Calculated properties

Q: What does DD-PBE0 on HSE06 geometries give for Ca on Hf's site next to N on O's site in monoclinic HfO2 (space group P21/c) (charge -2, spin 1/2, on the O site with 4 Hf at a mean 2.20 Å, about C1 symmetry, nucleus: O with 3 Hf at 2.04 to 2.17 Å, 2.77 Å from the atom with the most spin)?
A: The ¹⁷O A_iso is -9.20 MHz, the anisotropic ¹⁷O hyperfine coupling constant b (A∥ = a + 2b) is -5.70 MHz, the ¹⁷O NQCC is -0.69 MHz and the site spin magnetisation (Voronoi-cell integration) is 0.033 electrons.